DFT results

We ran HSEsol+SOC on Al replacing Sn in a sheet of NbSn₂S₆ (substitution level 1/8) and found that its density of states N(E) averaged over approximately EF ± 0.4 eV is 0.185 states/eV per atom.

We ran BEEF-vdW on a neutral Y vacancy in Y2Pt9Ag (space group P4/mmm) (24-atom cell) and found that its density of states N(E) averaged over approximately EF ± 0.4 eV is 0.889 states/eV per atom.

We ran PBEsol on Au replacing Pt in L12 Pt₃Al (substitution level 1/24) and found that its density of states N(E) averaged over approximately EF ± 0.4 eV is 0.573 states/eV per atom.

We ran SCAN+rVV10 on orthorhombic Ti₃Pt₄Si₄ (space group Immm) and found that its density of states N(E) averaged over approximately EF ± 0.4 eV is 0.429 states/eV per atom.

We ran r2SCAN on tetragonal NbPd₁₄Zn (space group P4/mmm) and found that its density of states N(E) averaged over approximately EF ± 0.4 eV is 0.936 states/eV per atom.

When a neutral Yb vacancy in YbRu2P2 (space group I4/mmm) (25-atom cell) is calculated with rMS-RPBEl (remark: doubtful), the density of states N(E) averaged over approximately EF ± 0.4 eV is 0.381 states/eV per atom.

We ran HSE06 on orthorhombic Zr₂Ta₆Rh (space group Immm) and found that its density of states N(E) averaged over approximately EF ± 0.4 eV is 0.867 states/eV per atom and its enthalpy of mixing ΔH_mix from the I4/mmm end members Zr₈Rh and Ta₈Rh is 120.2 meV atom⁻¹.

When Fe substituting for Cu in Ru3CuAl6 (space group C2) (1 in 4) is calculated with rev-vdW-DF2, the density of states N(E) averaged over approximately EF ± 0.4 eV is 0.341 states/eV per atom.